Calculated properties

When SrOBr (space group C2/m) (at 3 GPa) is calculated with r2SCAN+D3(BJ), the maximum first-shell Br–neighbour separation r_max is 3.098 Å and the relative volume variation is -14.60 %.
When GeClBr (space group C2/m) (at 2 GPa) is calculated with r2SCAN+rVV10, the maximum first-shell Br–neighbour separation r_max is 3.179 Å and the relative volume variation is -10.51 %.
We ran r²SCAN on orthorhombic CsPbBr3 (+0.8% uniaxial strain along [001]) and found that its maximum first-shell Br–neighbour separation r_max is 3.251 Å and its mean lateral strain ε_lat is -0.218 %.
We ran r2SCAN+D3(BJ) on SbI3Br2Cl6 (space group P-1) (at 3 GPa) and found that its maximum first-shell Br–neighbour separation r_max is 2.491 Å and its relative volume variation is -16.85 %.
When Na2TlInBr4 (space group P2/m) (+3% uniaxial strain along [100]) is calculated with HSE, the maximum first-shell Br–neighbour separation r_max is 3.356 Å and the mean lateral strain ε_lat is -0.916 %.
When GaCl2Br (space group C2/m) (at 4.5 GPa) is calculated with r2SCAN+D3(BJ), the maximum first-shell Br–neighbour separation r_max is 2.251 Å and the relative volume variation is -20.07 %.
When CsKBe2Br6 (space group Cm) (-0.75% biaxial strain in the (100) plane) is calculated with r²SCAN, the maximum first-shell Br–neighbour separation r_max is 2.284 Å and the strain component in the direction normal to (100) is 0.455 %.
When Cs3Au2Br (space group Immm) (at 1 GPa) is calculated with r²SCAN, the maximum first-shell Br–neighbour separation r_max is 3.556 Å and the relative volume variation is -7.574 %.
When K2Tl3InBr6 (space group C2) (+1.5% biaxial strain in the (001) plane) is calculated with r²SCAN, the maximum first-shell Br–neighbour separation r_max is 3.387 Å and the strain component in the direction normal to (001) is -2.199 %.
When SiH3Br (space group Cmc2_1) is calculated with HSE06+D3, the maximum first-shell Br–neighbour separation r_max is 2.239 Å.
We ran HSE06+D3 on B2BrI5 (space group Pm) (at 4 GPa) and found that its maximum first-shell Br–neighbour separation r_max is 1.888 Å and its relative volume variation is -30.39 %.
When H5NBr2 (space group Imm2) (at 6 GPa) is calculated with HSE06+D3, the maximum first-shell Br–neighbour separation r_max is 2.013 Å and the relative volume variation is -22.40 %.